Computed values

| compound | case | functional | remark | result |
|---|---|---|---|---|
| bare CoSi2(111), ending in a Si-Co-Si trilayer | surface Co atom (bonded to 7 Si, and to S of the adsorbate; 0.3 Å below the adsorbate-free surface's top heavy atom) beside intact adsorbed EtSH, coverage 0.91 per nm² | r2SCAN ΔSCF on r2SCAN+rVV10 geometries | its lab check passed, but had no case like this | E$_B$(Co 2p3/2) − E$_B$(substrate Co 2p3/2) -0.14 eV; Co 2p3/2 CLS in the initial-state approximation, relative to the substrate peak 0.05 eV; final-state component of the Co 2p3/2 CLS (referenced to the substrate line) -0.19 eV |
| bare Co(0001) slab | surface Co atom (bonded to 9 Co, and to Cl of the adsorbate; level with the adsorbate-free surface's top heavy atom; one of 3 alike) beside the adsorbed product of the step HfCl4 → HfCl3* + Cl*, adsorbed at an areal density of 1.19/nm² | PBEsol ΔSCF on r2SCAN+rVV10 geometries | its lab check passed, but had no case like this; the product may have lower forms; about the mean of a spin-split line | E$_B$(Co 2p3/2) − E$_B$(substrate Co 2p3/2) -0.20 eV |